Computed values

SrAgSeF (P4/nmm) by r²SCAN => average self-force constant of Ag 42 N/m, average self-force constant of Sr 92 N/m, average self-force constant of Se 80 N/m, average self-force constant of F 71 N/m
FeTe (iron(II) telluride) (Cmme) by r²SCAN+rVV10 => average self-force constant of Fe 120 N/m, average self-force constant of Te 122 N/m
LaCuOSe (lanthanum copper oxyselenide) (P4/nmm) by r²SCAN => average self-force constant of La 180 N/m, average self-force constant of Cu 34 N/m, average self-force constant of O 139 N/m, average self-force constant of Se 99 N/m
Ba2Ca2As2O (I4/mmm) by r²SCAN+rVV10 => average self-force constant of Ba 66 N/m, average self-force constant of Ca 99 N/m, average self-force constant of As 71 N/m, average self-force constant of O 101 N/m
BiAlO3 (Pcca) by r²SCAN => average self-force constant of Bi 229 N/m, average self-force constant of Al 393 N/m, average self-force constant of O 221 N/m
chalcopyrite silver indium selenide (I-42d) by r²SCAN+rVV10 => average self-force constant of Ag 49 N/m, average self-force constant of In 137 N/m, average self-force constant of Se 121 N/m
tetragonal cesium hydrogen difluoride by r²SCAN => average self-force constant of Cs 36 N/m, average self-force constant of H 98 N/m, average self-force constant of F 113 N/m
SnSi2S6 (C2/c) by r²SCAN => average self-force constant of Sn 217 N/m, average self-force constant of Si 297 N/m, average self-force constant of S 158 N/m